{"formula": "PbSn3O4", "sg": "No. 129", "xc": "HSE06", "calculated band gap Eg [eV]": 1.0}
{"formula": "CrMoF5", "sg": "No. 2", "xc": "r2SCAN+U", "net magnetic moment μ [Bohr magnetons per atom]": 0.0}
{"formula": "V4C2N", "sg": "P21/m", "xc": "r²SCAN", "density ρ [g/cc]": 5.86, "atomization energy per atom [eV/atom]": 6.31, "total DOS at the Fermi energy [per eV per atom]": 0.525}
{"formula": "BaAgP", "sg": "No. 194", "xc": "DD-RSH-CAM with spin-orbit coupling", "calculated difference between the lowest direct and fundamental band gaps (E_dir − Eg) in DD-RSH-CAM [eV]": 0.38}
{"formula": "NiPtCl6", "sg": "No. 146", "xc": "r2SCAN+rVV10", "remark": "the magnetic order is undecided", "highest magnetic moment on any atom [μ_B]": 1.59, "saturation magnetic polarisation Js [T]": 0.13, "energy change from FM to the most stable non-FM ordering [meV per magnetic atom]": 0.0}
{"formula": "RbAgBi2Se4", "sg": "No. 160", "xc": "r2SCAN+rVV10", "density ρ [g/cc]": 6.53, "ΔE vs. competing phases [meV/atom]": 36, "atomization energy per atom [eV/atom]": 3.08}
{"formula": "LiCaP", "sg": "No. 62", "xc": "HSE06", "atomic volume [Å3/atom]": 19}
{"formula": "ordered K0.5Na0.5MnP", "sg": "No. 129", "xc": "r²SCAN", "highest magnetic moment on any atom [μ_B]": 3.83, "saturation magnetic polarisation Js [T]": 0.00, "energy change from FM to the most stable non-FM ordering [meV per magnetic atom]": -506}
{"formula": "BaMg2F6", "sg": "No. 123", "xc": "r²SCAN", "net magnetic moment μ [Bohr magnetons per atom]": 0.0}
{"formula": "Co2Cr3O12", "sg": "No. 177", "case": "non-spin-polarized", "xc": "r2SCAN+U", "atomic volume [Å3/atom]": 14}
{"formula": "SrSi(BO3)2", "sg": "No. 148", "xc": "PBE", "ΔHf [eV/atom]": -2.7}
{"formula": "Cs2Bi2ZrSe6", "sg": "No. 162", "xc": "r2SCAN+rVV10", "ΔHf [eV/atom]": -1.1}